Simulation summary

At the HSEsol level, ceria (cerium dioxide) [#225] shows a calculated Eg of 3.6 eV. When CeO2 (Fm-3m) is measured, the band gap is 3.2 eV (approximate value).

According to hybrid DFT (HSE06), TiSi₃O₈ [#71] has a calculated lowest direct bandgap of 3.594 eV.

According to GLLB-SC, Ga₄Al₂P₃Sb₃ [#115] (+1.2% uniaxial strain parallel to [110]) has a hole effective mass (harmonic mean over directions) of 0.143 mₑ.

According to DFT-PBEsol, ordered Mg₀.₄Zn₀.₆O [#8] (strained +1.5% in shear between [010] and [001]) has a mean NN distance of 1.970 angstrom, a shortest O–neighbor distance in the first coordination shell of 1.962 angstrom and a maximum distance from O to its first-shell neighbors of 1.989 angstrom.